Simulation summary

Task: estimate the r2SCAN meta-GGA result for an O atom (bonded to 1 In and 3 Zn; 3.99 Å from the defect) at interstitial H (charge +1; as a hydroxyl; nearest metals Zn at 2.4 Å, Zn at 2.5 Å, In at 2.6 Å, Zn at 2.7 Å and Zn at 3.0 Å) in amorphous In-Ga-Zn-O (In:Ga:Zn = 1:3:2) (remark: not checked against measurements; a learned potential made the glass; without the cell's charged background, about 0.2 eV higher per unit of positive charge; with the core hole its sign may differ).
Answer: initial-state ΔBE(O 1s) vs. the O mean in the defect-free film -0.14 eV and initial-state O 1s core-level shift (CLS) from the same atom's binding energy in the pristine structure 0.09 eV

Task: estimate the r2SCAN meta-GGA result for an O atom (bonded to 2 In, 1 Ga and 1 Zn; 3.46 Å from the defect) at an O vacancy (charge 0; the missing O was bonded to 1 Ga and 3 Zn; nearest metals Zn at 1.7 Å, Zn at 1.8 Å, Ga at 1.8 Å, Zn at 2.6 Å and In at 3.4 Å) in InGaZnO4 (amorphous) (remark: not checked against measurements; a learned potential made the glass; with the core hole its sign may differ).
Answer: initial-state ΔBE(O 1s) vs. the O mean in the defect-free film 0.04 eV and initial-state O 1s core-level shift (CLS) from the same atom's binding energy in the pristine structure -0.07 eV

Task: estimate the r2SCAN meta-GGA result for an O atom (bonded to 1 Ga and 2 Zn; 3.81 Å from the defect) at an O vacancy (charge +2; the missing O was bonded to 1 Ga and 2 Zn; nearest metals Zn at 2.0 Å, Ga at 2.1 Å, Zn at 2.3 Å, In at 3.5 Å and Ga at 3.6 Å) in amorphous In-Ga-Zn oxide (In:Ga:Zn = 4:2:3) (remark: not checked against measurements; a learned potential made the glass; without the cell's charged background, about 0.2 eV higher per unit of positive charge; with the core hole its sign may differ).
Answer: initial-state ΔBE(O 1s) vs. the O mean in the defect-free film -0.46 eV and initial-state O 1s core-level shift (CLS) from the same atom's binding energy in the pristine structure -0.05 eV

Task: estimate the r2SCAN meta-GGA result for an O atom (bonded to 2 In and 2 Ga; 3.65 Å from the defect) at interstitial H (charge +1; as a hydroxyl; nearest metals In at 2.5 Å, In at 2.6 Å, Ga at 2.6 Å, In at 2.6 Å and In at 2.7 Å) in a-In-Ga-O (cation ratio In:Ga = 2:1) (remark: not checked against measurements; a learned potential made the glass; without the cell's charged background, about 0.2 eV higher per unit of positive charge; with the core hole its sign may differ).
Answer: initial-state ΔBE(O 1s) vs. the O mean in the defect-free film 0.14 eV and initial-state O 1s core-level shift (CLS) from the same atom's binding energy in the pristine structure 0.05 eV

Task: estimate the r2SCAN meta-GGA result for an O atom (bonded to 1 In, 1 Ga and 1 Zn; 3.55 Å from the defect) at an O vacancy holding one H (charge -1; as H on metal; the missing O was bonded to 1 In, 2 Ga and 1 Zn; nearest metals Ga at 1.6 Å, In at 1.8 Å, Ga at 2.1 Å, Zn at 2.6 Å and Zn at 3.6 Å) in amorphous In-Ga-Zn-O (In:Ga:Zn = 1:2:1) (remark: not checked against measurements; a learned potential made the glass; metals trap two of the electrons, and in HSE06 such forms are almost never as stable as charge +1; without the cell's charged background, about 0.2 eV higher per unit of positive charge; with the core hole its sign may differ).
Answer: initial-state ΔBE(O 1s) vs. the O mean in the defect-free film -0.29 eV and initial-state O 1s core-level shift (CLS) from the same atom's binding energy in the pristine structure 0.16 eV

Q: What does r2SCAN meta-GGA give for an O atom (bonded to 3 In and 1 Ga; 3.00 Å from the defect) at interstitial H (charge +1; as a hydroxyl; nearest metals In at 2.5 Å, In at 2.7 Å, In at 2.7 Å, In at 2.7 Å and Zn at 2.7 Å) in amorphous In-Ga-Zn-O (In:Ga:Zn = 2:2:1) (remark: not checked against measurements; a learned potential made the glass; includes a lasting rearrangement of the glass; without the cell's charged background, about 0.2 eV higher per unit of positive charge; with the core hole its sign may differ)?
A: The initial-state ΔBE(O 1s) vs. the O mean in the defect-free film is -0.14 eV and the initial-state O 1s core-level shift (CLS) from the same atom's binding energy in the pristine structure is -0.34 eV.

Task: estimate the r2SCAN meta-GGA result for an O atom (bonded to 4 In; 2.83 Å from the defect) at interstitial H (charge -1; as H on metal; nearest metals In at 1.8 Å, In at 2.0 Å, In at 2.8 Å, In at 3.0 Å and In at 3.4 Å) in amorphous In-Ga-Zn-O (In:Ga:Zn = 3:1:2) (remark: not checked against measurements; a learned potential made the glass; usually not the lowest form at this charge; includes a lasting rearrangement of the glass; without the cell's charged background, about 0.2 eV higher per unit of positive charge; with the core hole its sign may differ).
Answer: initial-state ΔBE(O 1s) vs. the O mean in the defect-free film -0.25 eV and initial-state O 1s core-level shift (CLS) from the same atom's binding energy in the pristine structure -0.13 eV

Task: estimate the r2SCAN meta-GGA result for an O atom (bonded to 2 Ga and 1 Zn; 3.06 Å from the defect) at an O vacancy holding one H (charge -1; as H on metal; the missing O was bonded to 3 Ga; nearest metals Ga at 1.5 Å, Ga at 1.7 Å, Ga at 1.9 Å, Ga at 3.3 Å and Ga at 3.5 Å) in a-Ga-Zn-O (cation ratio Ga:Zn = 5:1) (remark: not checked against measurements; a learned potential made the glass; metals trap two of the electrons, and in HSE06 such forms are almost never as stable as charge +1; without the cell's charged background, about 0.2 eV higher per unit of positive charge; with the core hole its sign may differ).
Answer: initial-state ΔBE(O 1s) vs. the O mean in the defect-free film -0.04 eV and initial-state O 1s core-level shift (CLS) from the same atom's binding energy in the pristine structure -0.40 eV

Q: What does r2SCAN meta-GGA give for an O atom (bonded to 3 Ga; 3.80 Å from the defect) at an O vacancy (charge +2; the missing O was bonded to 3 Ga; nearest metals Ga at 2.4 Å, Ga at 2.4 Å, Ga at 3.0 Å, Ga at 3.2 Å and Ga at 3.5 Å) in Ga2O3 (amorphous) (remark: not checked against measurements; a learned potential made the glass; includes a lasting rearrangement of the glass; without the cell's charged background, about 0.2 eV higher per unit of positive charge; with the core hole its sign may differ)?
A: The initial-state ΔBE(O 1s) vs. the O mean in the defect-free film is 0.43 eV and the initial-state O 1s core-level shift (CLS) from the same atom's binding energy in the pristine structure is 0.01 eV.

Q: What does r2SCAN meta-GGA give for an O atom (bonded to 1 Ga and 2 Zn; to 1 Ga and 3 Zn without the defect; 3.51 Å from the defect) at an O vacancy holding one H (charge -1; as H on metal; the missing O was bonded to 4 Zn; nearest metals Zn at 1.5 Å, Zn at 1.7 Å, In at 2.1 Å, Zn at 2.7 Å and Zn at 3.3 Å) in amorphous In-Ga-Zn-O (In:Ga:Zn = 1:1:4) (remark: not checked against measurements; a learned potential made the glass; it may ionize in a larger cell; metals trap two of the electrons, and in HSE06 such forms are almost never as stable as charge +1; without the cell's charged background, about 0.2 eV higher per unit of positive charge; with the core hole its sign may differ)?
A: The initial-state ΔBE(O 1s) vs. the O mean in the defect-free film is 0.14 eV and the initial-state O 1s core-level shift (CLS) from the same atom's binding energy in the pristine structure is -0.67 eV.

Task: estimate the r2SCAN meta-GGA result for an O atom (bonded to 2 Ga and 1 Zn; 2.34 Å from the defect) at an O vacancy holding one H (charge -1; as H on metal; the missing O was bonded to 3 Ga; nearest metals Ga at 1.9 Å, Ga at 1.9 Å, Ga at 2.3 Å, Zn at 3.2 Å and Ga at 3.3 Å) in a-Ga-Zn-O (cation ratio Ga:Zn = 2:1) (remark: not checked against measurements; a learned potential made the glass; metals trap two of the electrons, and in HSE06 such forms are almost never as stable as charge +1; without the cell's charged background, about 0.2 eV higher per unit of positive charge; with the core hole its sign may differ).
Answer: initial-state ΔBE(O 1s) vs. the O mean in the defect-free film 0.14 eV and initial-state O 1s core-level shift (CLS) from the same atom's binding energy in the pristine structure 0.46 eV

Task: estimate the r2SCAN meta-GGA result for an O atom (neighbours Ga at 1.84 Å (which has 4 O), Ga at 1.91 Å (3 O), In at 2.16 Å (6 O); 3.09 Å from the defect) at an O vacancy (charge 0; the missing O was bonded to 2 In, 1 Ga and 1 Zn; nearest metals Ga at 1.7 Å, Zn at 1.7 Å, In at 2.5 Å, In at 3.0 Å and Ga at 3.5 Å) in amorphous In-Ga-Zn-O (In:Ga:Zn = 5:1:3) (remark: not checked against measurements; a learned potential made the glass; with the core hole its sign may differ).
Answer: initial-state ΔBE(O 1s) vs. the O mean in the defect-free film -0.33 eV and initial-state O 1s core-level shift (CLS) from the same atom's binding energy in the pristine structure -0.37 eV

Q: What does r2SCAN meta-GGA give for an O atom (bonded to 2 In and 2 Zn; 2.55 Å from the defect) at an O vacancy (charge +2; the missing O was bonded to 2 In, 1 Ga and 1 Zn; nearest metals Ga at 2.3 Å, In at 2.3 Å, In at 2.5 Å, Zn at 2.7 Å and In at 3.6 Å) in amorphous In-Ga-Zn oxide (In:Ga:Zn = 4:1:1) (remark: not checked against measurements; a learned potential made the glass; includes a lasting rearrangement of the glass; without the cell's charged background, about 0.2 eV higher per unit of positive charge; with the core hole its sign may differ)?
A: The initial-state ΔBE(O 1s) vs. the O mean in the defect-free film is 0.38 eV and the initial-state O 1s core-level shift (CLS) from the same atom's binding energy in the pristine structure is 0.47 eV.

Task: estimate the r2SCAN meta-GGA result for an O atom (bonded to 3 In and 1 Zn; 2.68 Å from the defect) at an O vacancy holding one H (charge -1; as H on metal; the missing O was bonded to 3 In and 1 Zn; nearest metals In at 1.8 Å, In at 2.0 Å, Zn at 2.1 Å, In at 3.2 Å and In at 3.4 Å) in a-In-Zn-O (cation ratio In:Zn = 2:1) (remark: not checked against measurements; a learned potential made the glass; it may ionize in a larger cell; metals trap two of the electrons, and in HSE06 such forms are almost never as stable as charge +1; includes a lasting rearrangement of the glass; without the cell's charged background, about 0.2 eV higher per unit of positive charge; with the core hole its sign may differ).
Answer: initial-state ΔBE(O 1s) vs. the O mean in the defect-free film 0.12 eV and initial-state O 1s core-level shift (CLS) from the same atom's binding energy in the pristine structure -0.28 eV

Task: estimate the r2SCAN meta-GGA result for an O atom (bonded to 1 In and 2 Zn; to 1 In and 3 Zn without the defect; 2.96 Å from the defect) at an O vacancy (charge +2; the missing O was bonded to 1 In and 3 Zn; nearest metals Zn at 1.8 Å, Zn at 2.7 Å, In at 3.1 Å, Zn at 3.5 Å and Ga at 3.6 Å) in amorphous In-Ga-Zn-O (In:Ga:Zn = 2:1:2) (remark: not checked against measurements; a learned potential made the glass; includes a lasting rearrangement of the glass; without the cell's charged background, about 0.2 eV higher per unit of positive charge; with the core hole its sign may differ).
Answer: initial-state ΔBE(O 1s) vs. the O mean in the defect-free film -0.46 eV and initial-state O 1s core-level shift (CLS) from the same atom's binding energy in the pristine structure -0.48 eV

Task: estimate the r2SCAN meta-GGA result for an O atom (bonded to 3 In and 1 Ga; 3.00 Å from the defect) at an O vacancy holding two H (charge +2; as one H on metal and a hydroxyl; the missing O was bonded to 1 In and 2 Ga; nearest metals In at 2.0 Å, Ga at 2.2 Å, Ga at 2.2 Å, Ga at 3.2 Å and In at 3.3 Å) in amorphous In-Ga oxide (In:Ga = 1:1) (remark: not checked against measurements; a learned potential made the glass; the structure isn't a minimum in HSE06; without the cell's charged background, about 0.2 eV higher per unit of positive charge; with the core hole its sign may differ).
Answer: initial-state ΔBE(O 1s) vs. the O mean in the defect-free film -0.40 eV and initial-state O 1s core-level shift (CLS) from the same atom's binding energy in the pristine structure -0.08 eV

Task: estimate the r2SCAN meta-GGA result for an O atom (bonded to 1 In, 1 Ga and 2 Zn; to 1 In and 3 Zn without the defect; 3.96 Å from the defect) at an O vacancy (charge +2; the missing O was bonded to 2 Ga and 1 Zn; nearest metals Ga at 1.7 Å, Zn at 1.9 Å, Ga at 1.9 Å, Zn at 3.3 Å and In at 3.3 Å) in amorphous In-Ga-Zn-O (In:Ga:Zn = 1:1:2) (remark: not checked against measurements; a learned potential made the glass; the structure isn't a minimum in HSE06; includes a lasting rearrangement of the glass; without the cell's charged background, about 0.2 eV higher per unit of positive charge; with the core hole its sign may differ).
Answer: initial-state ΔBE(O 1s) vs. the O mean in the defect-free film 0.12 eV and initial-state O 1s core-level shift (CLS) from the same atom's binding energy in the pristine structure 0.47 eV

Q: What does r2SCAN meta-GGA give for an O atom (bonded to 1 Ga and 2 Zn; to 1 Ga and 3 Zn without the defect; 2.71 Å from the defect) at an O vacancy holding one H (charge +1; as H on metal; the missing O was bonded to 1 Ga and 2 Zn; nearest metals Ga at 1.9 Å, Zn at 2.0 Å, Zn at 2.8 Å, Zn at 3.0 Å and Zn at 3.3 Å) in amorphous In-Ga-Zn-O (In:Ga:Zn = 2:1:1) (remark: not checked against measurements; a learned potential made the glass; without the cell's charged background, about 0.2 eV higher per unit of positive charge; with the core hole its sign may differ)?
A: The initial-state ΔBE(O 1s) vs. the O mean in the defect-free film is 0.11 eV and the initial-state O 1s core-level shift (CLS) from the same atom's binding energy in the pristine structure is 0.23 eV.

Task: estimate the r2SCAN meta-GGA result for an O atom (bonded to 3 In and 1 Zn; 3.20 Å from the defect) at interstitial H (charge +1; as a hydroxyl; nearest metals Zn at 2.2 Å, In at 2.5 Å, In at 2.5 Å, Zn at 2.7 Å and In at 2.8 Å) in a-In-Zn-O (cation ratio In:Zn = 5:1) (remark: not checked against measurements; a learned potential made the glass; without the cell's charged background, about 0.2 eV higher per unit of positive charge; with the core hole its sign may differ).
Answer: initial-state ΔBE(O 1s) vs. the O mean in the defect-free film 0.29 eV and initial-state O 1s core-level shift (CLS) from the same atom's binding energy in the pristine structure 0.28 eV

Q: What does r2SCAN meta-GGA give for an O atom (bonded to 3 Ga; 2.86 Å from the defect) at an O vacancy holding one H (charge +1; as H on metal; the missing O was bonded to 3 Ga; nearest metals Ga at 1.8 Å, Ga at 1.8 Å, Ga at 2.2 Å, Ga at 3.5 Å and Ga at 3.9 Å) in amorphous In-Ga oxide (In:Ga = 1:5) (remark: not checked against measurements; a learned potential made the glass; without the cell's charged background, about 0.2 eV higher per unit of positive charge; with the core hole its sign may differ)?
A: The initial-state ΔBE(O 1s) vs. the O mean in the defect-free film is -0.14 eV and the initial-state O 1s core-level shift (CLS) from the same atom's binding energy in the pristine structure is 0.17 eV.

Q: What does r2SCAN meta-GGA give for an O atom (bonded to 1 In and 2 Zn; 2.74 Å from the defect) at an O vacancy holding one H (charge +1; as H on metal; the missing O was bonded to 4 In; nearest metals In at 1.9 Å, In at 2.3 Å, In at 2.3 Å, In at 2.4 Å and In at 3.8 Å) in amorphous In-Ga-Zn-O (In:Ga:Zn = 5:1:6) (remark: not checked against measurements; a learned potential made the glass; without the cell's charged background, about 0.2 eV higher per unit of positive charge; with the core hole its sign may differ)?
A: The initial-state ΔBE(O 1s) vs. the O mean in the defect-free film is -0.27 eV and the initial-state O 1s core-level shift (CLS) from the same atom's binding energy in the pristine structure is 0.40 eV.

Task: estimate the r2SCAN meta-GGA result for an O atom (bonded to 1 Ga and 3 Zn; 2.76 Å from the defect) at interstitial H (charge -1; as a hydroxyl; nearest metals Zn at 2.5 Å, Ga at 2.6 Å, Zn at 2.6 Å, Zn at 2.6 Å and Zn at 2.6 Å) in a-Ga-Zn-O (cation ratio Ga:Zn = 1:1) (remark: not checked against measurements; a learned potential made the glass; it may ionize in a larger cell; metals trap two of the electrons, and in HSE06 such forms are almost never as stable as charge +1; includes a lasting rearrangement of the glass; without the cell's charged background, about 0.2 eV higher per unit of positive charge; with the core hole its sign may differ).
Answer: initial-state ΔBE(O 1s) vs. the O mean in the defect-free film 0.41 eV and initial-state O 1s core-level shift (CLS) from the same atom's binding energy in the pristine structure 0.13 eV

Task: estimate the r2SCAN meta-GGA result for an O atom (bonded to 2 In and 1 Ga; 3.56 Å from the defect) at an O vacancy (charge +2; the missing O was bonded to 2 In and 1 Ga; nearest metals Ga at 2.2 Å, In at 2.5 Å, In at 2.6 Å, Ga at 3.1 Å and In at 3.4 Å) in amorphous In-Ga-Zn-O (In:Ga:Zn = 1:4:1) (remark: not checked against measurements; a learned potential made the glass; without the cell's charged background, about 0.2 eV higher per unit of positive charge; with the core hole its sign may differ).
Answer: initial-state ΔBE(O 1s) vs. the O mean in the defect-free film -0.44 eV and initial-state O 1s core-level shift (CLS) from the same atom's binding energy in the pristine structure 0.22 eV